First-principles data

At the r2SCAN+D3(BJ) level, Ag4Br3Cl (space group P-43m) shows a heat of formation of -0.52 eV per atom.
At the r2SCAN level, Sc3GaBAl3N8 (space group Pm) shows a heat of formation of -1.37 eV per atom.
According to r2SCAN, HfZr2SnO8 (space group I-4) (remark: doubtful: it includes the strain energy of another functional's geometry) has a heat of formation of -3.31 eV per atom.
At the LDA level, ordered Ta1.5Nb1.5P2N (space group P1) shows a heat of formation of -1.04 eV per atom.